{"compound": "extra H atom at an interstitial site near the amorphous Al2O3/amorphous In3GaZn2O8 interface", "system": "0.5 Å into the amorphous In3GaZn2O8 from interface 1, bonded to 1 O at charge +1, bonded to 1 In + 1 Zn at charge -1", "method": "TASK", "remark": "one site in one model; shallow levels aren't counted; its depth differs with its charge", "lowest-formation-energy charge state across the whole amorphous In3GaZn2O8 band gap [e]": 1}